DFT results

With HLE17, we obtain for Cs2PdO2 (space group Immm) a hole mass (harmonic mean over directions) of 2.001 m_e.

Calculations on V2SnPt2Te10 (space group Cm) with HSE06+D3(BJ) yield a magnetic moment of 0.24 μB/atom.

Calculations on YGa3 (space group I4/mmm) with MACE-MPA-0 (machine-learned potential) yield a formation energy of -0.49 eV/atom.

With DFT (r2SCAN), we obtain for Y4Hf2As5P (space group Cm) (+1.2% [010] uniaxial strain) a lattice constant a of 20.70 Å, a lattice constant b of 4.022 Å, a lattice constant c of 6.867 Å, a density of 6.876 g/cm³, a mean distance to the nearest neighbour of 2.779 Å and a shortest distance from Y to its first shell of neighbours of 2.838 Å.

With HSE06+D3, we obtain for elemental nitrogen (N) (space group C2/m) (under an applied pressure of 0.5 GPa) an electron effective mass of 1.98 m_e.

Calculations on L21 FeCo2Ge (biaxial ε_∥ = +1%, (001) plane) with DFT (r2SCAN) yield a volume of 11.7 Å³/atom.

Calculations on Sc2OS2 (space group P4/nmm) (+2.4% biaxial strain in the (001) plane) with SevenNet-0 (machine-learned potential) yield a volume of 18.0 Å³/atom.

Calculations on Ag5F4I (space group I4/m) (biaxial ε_∥ = +1.5%, (001) plane) with DFT (r2SCAN) yield a volume of 17.5 Å³/atom.

Experiment gives unstrained V3Ga (β, Cr3Si type, Pm-3n) a band gap of 0 eV (a metal, no gap). Calculations on vanadium-gallium (V3Ga) (space group P6_3/mmc) (in the V3Sn lattice) with HISS yield a calculated band gap of 0.00 eV.

With DFT-PBEsol, we obtain for AlInN2 (space group P3m1) an elastic constant C13 of 96.18 GPa, an elastic constant C33 of 333.0 GPa, an elastic constant C44 of 62.36 GPa, a Poisson's ratio (Hill average) of 0.297, a Vickers hardness (empirical estimate) of 11.48 GPa and a longitudinal speed of sound in a polycrystal of 6.945 km/s.

With GFN1-xTB (tight binding), we obtain for In3PAs2 (space group Pm) (Pm-ordered, unlike-pair fraction 50%) a volume of 27.5 Å³/atom.

With PBEsol+SOC, we obtain for LaFe4Al8 (space group I4/mmm) a magnetic moment of 0.43 μB/atom.

With DFT-PBEsol, we obtain for CsTl2TaSe4 (space group I-42m) (remark: without LO-TO splitting) a highest zone-center phonon of 274 cm-1.

Calculations on InGaS3 (space group P6_1) with DFT (r2SCAN) yield a volume of 23.9 Å³/atom.

With DFT (r2SCAN), we obtain for Li3TaSe4 (space group I-42m) an electron effective mass of 1.42 m_e.

Calculations on NiAuPd3In (space group P-6m2) with PBEsol+SOC (remark: doubtful: the average over energy may be far from the value at the Fermi level itself, and can even change the other way) yield a density of states within about 0.2 eV of the Fermi level of 0.522 states/eV per atom.

With SevenNet-0 (machine-learned potential), we obtain for Si3Ge2Sn (space group I-4m2) an elastic constant C44 of 20.68 GPa, a Poisson's ratio (Hill average) of 0.337, a Vickers hardness (empirical estimate) of 3.406 GPa, a longitudinal speed of sound in a polycrystal of 4.733 km/s, a transverse speed of sound in a polycrystal of 2.346 km/s and an elastic Debye temperature of 273.6 K.

Measurements on unstrained HgSe (zinc blende, F-43m) find a hole mass of 0.78 m_e. With DFT-PBEsol, we obtain for mercury(II) selenide (HgSe) (space group P3_221) (+2.4% uniaxial deformation along [1-100], cell otherwise fixed) (remark: doubtful: two programs disagree under PBEsol) a hole mass (harmonic mean over directions) of 2.292 m_e.

With r²SCAN+rVV10, we obtain for MgGeSe2 (space group P4/mmm) a volume of 21.1 Å³/atom.

Calculations on C15H10O2 (space group P-1) (under an applied pressure of 3 GPa) with r²SCAN+D3(BJ) yield a hole mass (harmonic mean over directions) of 1.451 m_e.

Calculations on BaSrRhGe (space group R3m) (biaxial ε_∥ = -3%, (0001) plane) with DFT (r2SCAN) yield a density of states within about 0.2 eV of the Fermi level of 0.964 states/eV per atom, an energy relative to the unstrained cell of 18.94 meV/atom and a mean in-plane stress, positive in tension of -3.024 GPa.

Calculations on Ba2GaSbO6 (space group Fm-3m) with DFT-PBEsol yield an electron effective mass of 0.13 m_e.

With HSEsol, we obtain for Ti6GaN (space group R-3) a calculated band gap of 0.00 eV.

With DFT (r2SCAN), we obtain for MgCd3S4 (space group R-3m) a shear modulus (Hill average) of 41.51 GPa, a Young's modulus (Hill average) of 106.6 GPa, an elastic constant C11 of 137.9 GPa, an elastic constant C12 of 53.45 GPa and an elastic constant C13 of 55.10 GPa.

Calculations on CaGa2Se2Te2 (space group Cccm) with hybrid DFT (HSE06) yield a transverse speed of sound in a polycrystal of 1.424 km/s and an elastic Debye temperature of 155.5 K.

With DFT (r2SCAN), we obtain for W2Si3C5 (space group Imm2) (+3% [010] uniaxial strain) a lattice constant b of 15.95 Å.

With DFT-PBEsol, we obtain for PuTl3 (space group Pm-3m) (biaxially strained by +4.5% in the (111) plane, cell otherwise fixed) a mean distance to the nearest neighbour of 3.363 Å, a shortest distance from Tl to its first shell of neighbours of 3.363 Å and a longest distance from Tl to its first shell of neighbours of 3.462 Å.

With DFT (LDA), we obtain for SbNO (space group I2_12_12_1) a shear modulus (Hill average) of 8.62 GPa, a Young's modulus (Hill average) of 22.85 GPa, a Poisson's ratio (Hill average) of 0.326, a longitudinal speed of sound in a polycrystal of 2.769 km/s, a transverse speed of sound in a polycrystal of 1.407 km/s and an elastic Debye temperature of 175.0 K.

Calculations on Pb2Ge3C (space group P3m1) (in the Sn2Ge3C lattice) with mBEEF yield a calculated band gap of 0.00 eV.

Calculations on La2Rh4CuBi3 (space group P-4m2) with hybrid DFT (HSE06) yield a lowest optical phonon at the zone centre (negative if imaginary) of 34.86 cm⁻¹.

Calculations on PdFe4 (space group C2/m) (in the PdNi4 lattice) with DFT (r2SCAN) yield a magnetic moment of 2.30 μB/atom.

Calculations on TaCoNi2 (space group Amm2) (biaxial ε_∥ = +3%, (001) plane) with DFT (r2SCAN) yield a density of states within about 0.2 eV of the Fermi level of 0.448 states/eV per atom, an energy relative to the unstrained cell of 27.68 meV/atom and a mean in-plane stress, positive in tension of 11.90 GPa.